Formula & Space group & System & Method & Remark & Result & lab value \\
\hline
NbCuAl & I4mm & (100) surface, 5.7 Å film & PBEsol & - & surface energy per unit area 2.32 J m⁻² & - \\
A15 Nb3Si & - & Pd substitutional on Si, 1 in 8 & rVV10 & - & DOS near E_F (about ±0.4 eV) 1.022 states/eV per atom & - \\
(11-20)-oriented ordered Mg0.25Hg0.5Zn0.25S surface & R3m & 6.0 Å film & r²SCAN & - & EA 4.01 eV & - \\
Nb3VTe8 & R-3m & - & LDA+SOC & not the ground state & DOS near E_F (about ±0.4 eV) 0.693 states/eV per atom; largest local spin magnetic moment μ_spin 1.205 μ_B; largest orbital moment magnitude on any atom 0.019 μ_B & - \\
AgCl & R3m & (11-20) surface, 6.3 Å film & rev-vdW-DF2 & - & EA 4.74 eV & AgCl (Fm-3m): electron affinity 3 eV \\
Nb5Te & Cmmm & neutral Te vacancy, 24-atom cell & optB86b-vdW & - & DOS near E_F (about ±0.4 eV) 0.989 states/eV per atom & - \\
BaCa3Sb2O & I4mm & - & HSE06 & - & calculated electronic band gap 1.39 eV & - \\
(110)-oriented Hf5CoZn4 surface & P4/mmm & 6.8 Å film & PBEsol & - & DOS near E_F (about ±0.2 eV) 0.991 states/eV per atom & - \\
La2Fe2Al2C & C2/m & (010) surface, 8.4 Å film & r2SCAN+rVV10 & - & work function φ 3.69 eV & - \\
(110)-oriented NiSn6Bi surface & C2/m & 3.4 Å film & r²SCAN & - & DOS near E_F (about ±0.2 eV) 0.555 states/eV per atom & - \\
ZrCuGa & F-43m & - & PET-OMAD-S (machine-learned potential) & - & compression modulus 115 GPa & - \\
HfZr2Co3 & P-3m1 & Sc substitutional on Zr (site 1 of 3), 1 in 12 & r²SCAN & - & DOS near E_F (about ±0.4 eV) 0.503 states/eV per atom; spin polarisation of the electronic states near the Fermi level 58.20 %; cell spin magnetic moment 16.56 μ_B; largest local spin magnetic moment μ_spin 1.462 μ_B & - \\
cubic perovskite BaFeO3 & - & In substitutional on Fe, 1 in 8 & WC & - & DOS near E_F (about ±0.4 eV) 0.205 states/eV per atom; spin polarisation of the electronic states near the Fermi level -8.27 %; cell spin magnetic moment 25.61 μ_B; largest local spin magnetic moment μ_spin 3.070 μ_B & - \\
(110)-oriented RhCu4Al5 surface & P4/m & 4.6 Å film & HSE06 & doubtful: it includes the strain energy of another functional's geometry & surface energy per unit area 1.51 J m⁻² & - \\
Nb14VSn & P4/mmm & Zr substitutional on Nb (site 3 of 5), 1 in 28 & SCAN+rVV10 & - & DOS near E_F (about ±0.4 eV) 1.121 states/eV per atom & - \\
Sc2HfIn3 & P4/mmm & neutral vacant Sc site, 24-atom cell & r2SCAN+SOC & - & DOS near E_F (about ±0.4 eV) 0.687 states/eV per atom & - \\
Sr3IrO6 & P21/c & neutral vacant Sr site (8-fold site), 40-atom cell & r²SCAN & not the ground state & calculated widest gap in the density of states around E_F 0.271 eV; calculated energy gap between occupied and unoccupied states 0.000 eV & - \\
(11-20)-oriented BaYPt2P2 surface & P-3m1 & 8.2 Å film & HSE06 & - & calculated electronic band gap 0.00 eV & - \\
Sn2Ge5Se2Te5 & Cm & S substitutional on Se (next to 6 Ge), 1 in 6 & r²SCAN & - & lattice parameter a 7.809 angstrom; cell length b 4.192 angstrom; unit cell dimension c 24.32 angstrom; average of the 6 shortest interatomic distances from the doping site 2.959 angstrom; volumetric strain based on volume per atom -0.251 % & - \\
(100)-oriented BaZn2AlSn surface & I4mm & 11.5 Å film & PBEsol & - & DOS near E_F (about ±0.2 eV) 0.359 states/eV per atom & - \\
ZrPdAg & P4/nmm & - & LDA & - & DOS near E_F (about ±0.4 eV) 0.643 states/eV per atom & - \\
SrGaSb & Pnma & - & HSE06 & - & DOS near E_F (about ±0.4 eV) 0.106 states/eV per atom & - \\
ordered Ba0.5Sr0.25Ca0.25Se0.75S0.25 & Pm & - & DSH & - & calculated electronic band gap 3.53 eV & - \\
(11-20)-oriented Hf2CSb surface & R-3m & 5.1 Å film & SOGGA & - & calculated electronic band gap 0.00 eV & - \\